First-principles data

When the reaction CoCp(CO)2 → Co(C5H5)(CO)* + CO* (CoCp(CO)2 = dicarbonyl(cyclopentadienyl)cobalt) at a full inhibitor layer of butanethiol (bound by BuSH → C4H9S* + ½ H2; 6.1 per nm²) on clean Cu(111) (1.48 nm² surface unit cell, gas-phase pressure of 10 Pa) is calculated with transition-state theory on r2SCAN+rVV10 (remark: not checked against measurements; from a constrained structure, not a true saddle; the inhibitors move aside, over an unknown barrier; the top may be a constrained point on the way into the layer; with estimated vibrations), the log10 of the prefactor of the reaction from the adsorbed state in s⁻¹ (250 °C) is 12.6 and the log10 of the rate constant of the reaction from the adsorbed state in s⁻¹ (250 °C) is -37.9. We ran transition-state theory on r2SCAN+rVV10 on the reaction SiH(NMe2)3 → SiH(NMe2)2* + NMe2* (SiH(NMe2)3 = tris(dimethylamino)silane) at a full inhibitor layer of (dimethylamino)trimethylsilane (bound by SiMe3(NMe2) → SiC5H14N* + ½ H2; 2.0 per nm²) on clean W(110) (1.48 nm² surface unit cell, gas-phase pressure of 10 Pa) (remark: not checked against measurements; from a constrained structure, not a true saddle; other bonds change too; the inhibitors move aside, over an unknown barrier; the top may be a constrained point on the way into the layer; with estimated vibrations) and found that its log10 of the prefactor of the reaction from the adsorbed state in s⁻¹ (250 °C) is 12.1 and its log10 of the rate constant of the reaction from the adsorbed state in s⁻¹ (250 °C) is -1.7. We ran transition-state theory on r2SCAN+rVV10 on the reaction [C5H14NSi]* + Hf(MeCp)2Me2 → Me* + [C5H14NSi]Hf(MeCp)2Me* (Hf(MeCp)2Me2 = dimethylbis(methylcyclopentadienyl)hafnium) at a full inhibitor layer of (dimethylamino)trimethylsilane (bound by SiMe3(NMe2) → SiC5H14N* + ½ H2; 1.9 per nm²) on clean Ru(0001) (1.57 nm² surface unit cell, gas-phase pressure of 10 Pa) (remark: not checked against measurements; from a constrained structure, not a true saddle; the top may be a constrained point on the way into the layer; with estimated vibrations) and found that its log10 of the prefactor of the reaction from the adsorbed state in s⁻¹ (250 °C) is 11.2 and its log10 of the rate constant of the reaction from the adsorbed state in s⁻¹ (250 °C) is 4.0. We ran transition-state theory on r2SCAN+rVV10 on the reaction Ru(EtCp)(NC4H4) → C11H12NRu* + H* (by C-H scission, with the H going to the surface's N; Ru(EtCp)(NC4H4) = (ethylcyclopentadienyl)(pyrrolyl)ruthenium) on pristine (100) surface of TiN (1.16 nm² surface unit cell, gas-phase pressure of 10 Pa) (remark: this method missed its lab check on sticking probabilities; a lower, reacted state exists; crowded by its periodic images; with estimated vibrations) and found that its log10 of the prefactor of the reaction from the adsorbed state in s⁻¹ (250 °C) is 13.4 and its log10 of the rate constant of the reaction from the adsorbed state in s⁻¹ (250 °C) is 5.2.